Task: estimate the r2SCAN+U+rVV10 shifted to the HSE06 gap result for rhombohedral K3NaVCl6 [R-3c, rhombohedral].
Answer: long-wavelength refractive index 1.64, optical dielectric constant 2.70, refractive index at 589 nm 1.66, long-wavelength birefringence 0.006, birefringence at a wavelength of 589 nm 0.006 and Abbe number (νd) 47

Task: estimate the r2SCAN+rVV10 shifted to the HSE06 gap result for monoclinic K2CuAsCl6 [C2, monoclinic].
Answer: long-wavelength refractive index 2.09, optical dielectric constant 4.38, refractive index at 589 nm 2.25, long-wavelength birefringence 0.122, birefringence at a wavelength of 589 nm 0.200 and direct absorption edge (α = 1 μm⁻¹) 2.91 eV

When Y2O3 (Ia-3) is measured, the refractive index is 1.92 (mean index) and the electronic permittivity is 3.64.
Q: What does r2SCAN shifted to the HSE06 gap give for Gd2S3-type Y2O3?
A: The long-wavelength refractive index is 2.02, the optical dielectric constant is 4.10, the refractive index at 589 nm is 2.06, the long-wavelength birefringence is 0.053, the birefringence at a wavelength of 589 nm is 0.056 and the Abbe number (νd) is 41.

Task: estimate the r2SCAN shifted to the HSE06 gap result for trigonal ordered Mg0.125Zn0.875O [P3m1, trigonal].
Answer: long-wavelength refractive index 1.89, optical dielectric constant 3.58, refractive index at 589 nm 1.96, long-wavelength birefringence 0.008, birefringence at a wavelength of 589 nm 0.006 and Abbe number (νd) 12

Q: What does r2SCAN shifted to the HSE06 gap give for monoclinic KErP2S7 [P2_1/c, monoclinic]?
A: The long-wavelength refractive index is 2.22, the optical dielectric constant is 4.94, the refractive index at 589 nm is 2.32, the long-wavelength birefringence is 0.123, the birefringence at a wavelength of 589 nm is 0.155 and the Abbe number (νd) is 18.

Q: What does r2SCAN+U shifted to the HSE06 gap give for triclinic SrMoO3 [P-1, triclinic]?
A: The long-wavelength refractive index is 2.61, the optical dielectric constant is 6.83, the long-wavelength birefringence is 0.679, the birefringence at a wavelength of 589 nm is 0.961, the direct absorption edge (α = 1 μm⁻¹) is 1.68 eV and the calculated absorption onset energy minus bandgap is 0.54 eV.

Task: estimate the r2SCAN+rVV10 shifted to the HSE06 gap result for CsCuSe4 [P212121].
Answer: long-wavelength refractive index 2.70, optical dielectric constant 7.27, refractive index at 589 nm 3.40, long-wavelength birefringence 0.755, birefringence at a wavelength of 589 nm 1.663 and direct absorption edge (α = 1 μm⁻¹) 2.00 eV

Q: What does r2SCAN+rVV10 shifted to the HSE06 gap give for orthorhombic Rb5AsS4F2 [Amm2, orthorhombic]?
A: The long-wavelength refractive index is 1.74, the optical dielectric constant is 3.04, the refractive index at 589 nm is 1.79, the long-wavelength birefringence is 0.016, the birefringence at a wavelength of 589 nm is 0.018 and the Abbe number (νd) is 22.

Q: What does r2SCAN+rVV10 shifted to the HSE06 gap give for triclinic C9H12Cl2CuN4 [P-1, triclinic]?
A: The long-wavelength refractive index is 1.75, the optical dielectric constant is 3.06, the refractive index at 589 nm is 1.79, the long-wavelength birefringence is 0.316, the birefringence at a wavelength of 589 nm is 0.349 and the Abbe number (νd) is 25.

Task: estimate the r2SCAN+rVV10 shifted to the HSE06 gap result for monoclinic KTlGeS3 [C2/m, monoclinic].
Answer: long-wavelength refractive index 2.32, optical dielectric constant 5.37, refractive index at 589 nm 2.47, long-wavelength birefringence 0.159, birefringence at a wavelength of 589 nm 0.188 and direct absorption edge (α = 1 μm⁻¹) 2.99 eV

Q: What does r2SCAN+rVV10 shifted to the HSE06 gap give for monoclinic C2H6O6P2Pu [P2_1/c, monoclinic]?
A: The long-wavelength refractive index is 1.67, the optical dielectric constant is 2.78, the refractive index at 589 nm is 1.69, the long-wavelength birefringence is 0.040, the birefringence at a wavelength of 589 nm is 0.048 and the Abbe number (νd) is 33.

Task: estimate the r2SCAN shifted to the HSE06 gap result for monoclinic ZrAs2O7 [C2/c, monoclinic].
Answer: long-wavelength refractive index 1.76, optical dielectric constant 3.11, refractive index at 589 nm 1.79, long-wavelength birefringence 0.040, birefringence at a wavelength of 589 nm 0.043 and Abbe number (νd) 45

Q: What does r2SCAN+rVV10 shifted to the HSE06 gap give for triclinic C11H10N4O3S2 [P-1, triclinic]?
A: The long-wavelength refractive index is 1.83, the optical dielectric constant is 3.36, the refractive index at 589 nm is 1.90, the long-wavelength birefringence is 0.469, the birefringence at a wavelength of 589 nm is 0.578 and the Abbe number (νd) is 14.

Task: estimate the r2SCAN shifted to the HSE06 gap result for monoclinic AgPdF4 [C2/m, monoclinic].
Answer: long-wavelength refractive index 2.37, optical dielectric constant 5.60, refractive index at 589 nm 3.75, long-wavelength birefringence 0.488, birefringence at a wavelength of 589 nm 2.074 and direct absorption edge (α = 1 μm⁻¹) 1.60 eV

Task: estimate the r2SCAN+rVV10 shifted to the HSE06 gap result for monoclinic Cs2TcCl2F4 [C2/m, monoclinic].
Answer: long-wavelength refractive index 1.68, optical dielectric constant 2.82, refractive index at 589 nm 1.70, long-wavelength birefringence 0.169, birefringence at a wavelength of 589 nm 0.189 and Abbe number (νd) 39

Q: What does r2SCAN shifted to the HSE06 gap give for cubic double perovskite Ba2LuBiO6?
A: The long-wavelength refractive index is 2.06, the optical dielectric constant is 4.24, the refractive index at 589 nm is 2.12, the Abbe number (νd) is 21, the direct absorption edge (α = 1 μm⁻¹) is 3.60 eV and the calculated absorption onset energy minus bandgap is 0.17 eV.

Q: What does r2SCAN shifted to the HSE06 gap give for Ba5PuN4F2 [Amm2]?
A: The long-wavelength refractive index is 2.36, the optical dielectric constant is 5.57, the refractive index at 589 nm is 2.65, the long-wavelength birefringence is 0.055, the birefringence at a wavelength of 589 nm is 0.160 and the direct absorption edge (α = 1 μm⁻¹) is 2.15 eV.

Task: estimate the r2SCAN shifted to the HSE06 gap result for orthorhombic NaMg2AlF8 [Cmmm, orthorhombic].
Answer: long-wavelength refractive index 1.36, optical dielectric constant 1.86, refractive index at 589 nm 1.37, long-wavelength birefringence 0.010, birefringence at a wavelength of 589 nm 0.010 and Abbe number (νd) 130

Q: What does r2SCAN+rVV10 shifted to the HSE06 gap give for orthorhombic RbMnAlTe3 [Cmcm, orthorhombic]?
A: The long-wavelength refractive index is 2.52, the optical dielectric constant is 6.33, the refractive index at 589 nm is 2.74, the long-wavelength birefringence is 0.196, the birefringence at a wavelength of 589 nm is 0.293 and the direct absorption edge (α = 1 μm⁻¹) is 2.59 eV.

Q: What does r2SCAN shifted to the HSE06 gap give for AcCrO4Cl [C2/m]?
A: The long-wavelength refractive index is 1.97, the optical dielectric constant is 3.87, the refractive index at 589 nm is 2.05, the long-wavelength birefringence is 0.133, the birefringence at a wavelength of 589 nm is 0.153 and the Abbe number (νd) is 16.

Q: What does r2SCAN shifted to the HSE06 gap give for triclinic La2Cu2O5 [P-1, triclinic]?
A: The long-wavelength refractive index is 2.31, the optical dielectric constant is 5.34, the refractive index at 589 nm is 2.50, the long-wavelength birefringence is 0.204, the birefringence at a wavelength of 589 nm is 0.346 and the direct absorption edge (α = 1 μm⁻¹) is 2.71 eV.

Q: What does r2SCAN+U shifted to the HSE06 gap give for Na2VOF4 [C2/c]?
A: The long-wavelength refractive index is 1.51, the optical dielectric constant is 2.29, the refractive index at 589 nm is 1.53, the long-wavelength birefringence is 0.178, the birefringence at a wavelength of 589 nm is 0.191 and the Abbe number (νd) is 50.

Q: What does r2SCAN+rVV10 shifted to the HSE06 gap give for C12H11CdN5O6 [P-1]?
A: The long-wavelength refractive index is 1.72, the optical dielectric constant is 2.97, the refractive index at 589 nm is 1.76, the long-wavelength birefringence is 0.244, the birefringence at a wavelength of 589 nm is 0.272 and the Abbe number (νd) is 30.

Task: estimate the r2SCAN shifted to the HSE06 gap result for tetragonal LiCu2PSe4 [I-42m, tetragonal].
Answer: long-wavelength refractive index 2.80, optical dielectric constant 7.84, refractive index at 589 nm 3.42, long-wavelength birefringence 0.146, birefringence at a wavelength of 589 nm 0.365 and direct absorption edge (α = 1 μm⁻¹) 1.95 eV

Task: estimate the r2SCAN shifted to the HSE06 gap result for solongoite Ca2[B3O4(OH)4]Cl.
Answer: long-wavelength refractive index 1.64, optical dielectric constant 2.68, refractive index at 589 nm 1.65, long-wavelength birefringence 0.036, birefringence at a wavelength of 589 nm 0.037 and Abbe number (νd) 70

Task: estimate the r2SCAN shifted to the HSE06 gap result for triclinic Rb2HgB9Se9 [P-1, triclinic].
Answer: long-wavelength refractive index 2.12, optical dielectric constant 4.51, refractive index at 589 nm 2.24, long-wavelength birefringence 0.179, birefringence at a wavelength of 589 nm 0.229 and Abbe number (νd) 12

Task: estimate the r2SCAN+rVV10 shifted to the HSE06 gap result for CsRbBeI4 [P21/m].
Answer: long-wavelength refractive index 1.86, optical dielectric constant 3.47, refractive index at 589 nm 1.91, long-wavelength birefringence 0.006, birefringence at a wavelength of 589 nm 0.006 and Abbe number (νd) 27

Q: What does r2SCAN shifted to the HSE06 gap give for tetragonal RbK2PaF8 [I-4m2, tetragonal]?
A: The long-wavelength refractive index is 1.48, the optical dielectric constant is 2.18, the refractive index at 589 nm is 1.49, the long-wavelength birefringence is 0.002, the birefringence at a wavelength of 589 nm is 0.002 and the Abbe number (νd) is 64.

Q: What does r2SCAN+rVV10 shifted to the HSE06 gap give for monoclinic C20H14BN [P2_1, monoclinic]?
A: The long-wavelength refractive index is 2.04, the optical dielectric constant is 4.16, the refractive index at 589 nm is 2.21, the long-wavelength birefringence is 0.795, the birefringence at a wavelength of 589 nm is 1.033 and the Abbe number (νd) is 6.5.

Q: What does r2SCAN+rVV10 shifted to the HSE06 gap give for Bi2IrSe4Cl [C2/m]?
A: The long-wavelength refractive index is 3.68, the optical dielectric constant is 13.5, the refractive index at 589 nm is 4.53, the long-wavelength birefringence is 0.523, the birefringence at a wavelength of 589 nm is 1.214 and the direct absorption edge (α = 1 μm⁻¹) is 1.40 eV.

Task: estimate the r2SCAN shifted to the HSE06 gap result for Rb2KMg2F7 [I4/mmm].
Answer: long-wavelength refractive index 1.43, optical dielectric constant 2.04, refractive index at 589 nm 1.43, long-wavelength birefringence 0.001, birefringence at a wavelength of 589 nm 0.001 and Abbe number (νd) 120

Task: estimate the r2SCAN+rVV10 shifted to the HSE06 gap result for CuCd2GaSe4 [I-42m].
Answer: long-wavelength refractive index 2.67, optical dielectric constant 7.11, refractive index at 589 nm 2.86, long-wavelength birefringence 0.022, birefringence at a wavelength of 589 nm 0.085 and direct absorption edge (α = 1 μm⁻¹) 1.42 eV